Q: What does r2SCAN+U give for Y₄MgMn₃O₁₂ (space group P1̄)?
A: The second-order elastic constant C44 is 115 GPa, the second-order elastic constant C55 is 88.6 GPa, the second-order elastic constant C66 is 87.8 GPa, the second-order elastic constant C14 is 1.0 GPa, the second-order elastic constant C15 is -4.6 GPa and the second-order elastic constant C16 is -1.6 GPa.

Task: estimate the DFT (r2SCAN) result for Sr₂SnN₂ (space group Cmce).
Answer: second-order elastic constant C44 40.1 GPa, second-order elastic constant C55 45.7 GPa and second-order elastic constant C66 43.1 GPa

Q: What does DFT (r2SCAN) give for CoRh₅Ga₆ (space group Immm)?
A: The second-order elastic constant C11 is 299 GPa, the second-order elastic constant C12 is 170 GPa, the second-order elastic constant C13 is 129 GPa, the second-order elastic constant C22 is 269 GPa, the second-order elastic constant C23 is 166 GPa and the second-order elastic constant C33 is 295 GPa.

Task: estimate the r2SCAN+rVV10 result for Ca₃BiTe (space group Cmce).
Answer: second-order elastic constant C44 27.2 GPa, second-order elastic constant C55 28.0 GPa and second-order elastic constant C66 23.9 GPa